Computed values

crystal & symmetry & case & functional & remark & average electron effective mass [m0] \\
\hline
Mn2ZrTiO6 & #146 & +1% [1-100] uniaxial strain & GGA-PBEsol & doubtful & 2.16 \\
CuMnO2 & P-1 & - & GGA-PBE & - & 0.92 \\
ordered Ga0.25Al0.75N & #8 & - & LDA & - & 0.30 \\
ordered GeS0.5Se0.5 & #31 & - & LDA & doubtful & 0.32 \\
CdV2O6 & #12 & constrained to the ZnV2O6 lattice & LAK & - & 7.19 \\
CaZrO2S & P4/mmm & - & GGA-PBE & - & 0.46 \\
Al2NP & #187 & - & PBE+D3(BJ) & - & 0.13 \\
Cs2PbGeI6 & #225 & (001) in-plane biaxial strain of +1% & vdW-DF-cx & - & 0.12 \\